Computed values

When Ga5NiIr6(001) (space group Immm, no. 71) (slab thickness = 19.1 Å) is calculated with DFT (PBEsol), the mean density of states in a window of roughly ±0.2 eV centred on E_F is 0.584 states/eV per atom, the spin polarisation near the Fermi level is -16.29 % and the maximum atom-resolved spin moment is 0.544 μB. We ran DFT (PBEsol) on a slab model of the (001) surface of Ga2Zn2Au5 (≈10-Å-thick layer with the outermost Au substituted by Pt, indices in the ordered crystal's lattice basis) and found that its mean density of states in a window of roughly ±0.2 eV centred on E_F is 0.251 states/eV per atom. When Mo5W2 (space group I4/mmm, no. 139) is calculated with vdW-DF3-opt1 (remark: doubtful), the mean density of states in a window of roughly ±0.2 eV centred on E_F is 0.558 states/eV per atom. We ran MS0 on the (100) surface of BaMg2AgZn (space group I4mm) (9.1 Å film) and found that its mean density of states in a window of roughly ±0.2 eV centred on E_F is 0.594 states/eV per atom. We ran vdW-DF-cx on a slab model of the (100) surface of Zn2Pd3Pt2 (with a thickness of about 13 Å, orientation given in the ordered crystal's own axes) (remark: doubtful: the average over energy may be far from the value at the Fermi level itself, and can even change the other way) and found that its mean density of states in a window of roughly ±0.2 eV centred on E_F is 0.779 states/eV per atom. When Al3CoRu2(101) (space group P4/mmm, no. 123) (slab thickness = 5.6 Å) is calculated with DFT (PBEsol) (remark: doubtful), the mean density of states in a window of roughly ±0.2 eV centred on E_F is 1.070 states/eV per atom. When the (100) surface of NbZnGa (space group P4/nmm) (5.5 Å film) is calculated with HSE06 hybrid DFT (remark: doubtful), the mean density of states in a window of roughly ±0.2 eV centred on E_F is 0.471 states/eV per atom. When InAu4Sc5(101) (space group P4/mmm, no. 123) (slab thickness = 6.6 Å) is calculated with r2SCAN meta-GGA, the mean density of states in a window of roughly ±0.2 eV centred on E_F is 0.752 states/eV per atom.